optB88-vdW gives Cd2HgSSeTe (space group C2) (remark: doubtful: it includes the strain energy of another functional's geometry) a ΔH_mix relative to Cd₃SSeTe (Imm2) and Hg₃SSeTe (Imm2) of -5.716 meV atom⁻¹.